Computed values

Within r²SCAN, Ga_Zn-doped Zn2SnO4 (P4122) at 3.12% Zn-site occupancy, 7.7×10²⁰ cm⁻³ (neutral periodic dopants (6 O neighbours), undoped r2SCAN lattice, 2 site symmetry) (remark: not checked against measurements; another form is close in energy, and other methods may prefer it) is found to have a c-axis strain ε_c for an unconstrained cell of 0.132 %, an in-plane lattice strain (⊥ c) on relaxing the cell of 0.068 %, a dopant lattice expansion coefficient β = (Δa/a)/N of 1.16 Å^3 and a theoretical energy gap change attributable purely to doping-induced lattice strain of -0.012 eV.
Within r²SCAN, Zn2SnO4 (P4122) with 6.25% of the O sites occupied by H (3.1×10²¹ cm⁻³) (periodic array of neutral dopants, site beside 3 Zn and 1 Sn, at the undoped r2SCAN lattice, site symmetry 1) (remark: not checked against measurements) is found to have a c-axis strain ε_c for an unconstrained cell of 1.079 %, an in-plane lattice strain (⊥ c) on relaxing the cell of 0.115 %, a dopant lattice expansion coefficient β = (Δa/a)/N of 1.41 Å^3 and a theoretical energy gap change attributable purely to doping-induced lattice strain of -0.074 eV.
Within r²SCAN, P-4m2 Si3Ge with 2.5×10²⁰ Te atoms/cm³ occupying 0.694% of the Si positions (ordered alloy, periodic neutral dopants, 2Si+2Ge neighbor site, undoped r2SCAN lattice parameters, site sym. mm2) (remark: not checked against measurements; another form is close in energy, and other methods may prefer it) is found to have a c-axis strain ε_c for an unconstrained cell of 0.124 %, an in-plane lattice strain (⊥ c) on relaxing the cell of 0.080 %, a dopant lattice expansion coefficient β = (Δa/a)/N of 3.77 Å^3 and a theoretical energy gap change attributable purely to doping-induced lattice strain of 0.004 eV.